Calculations on Cd₄S₅Sn in I4/mmm with PET-OMat-S (machine-learned potential) yield a volume of 22 Å³/atom.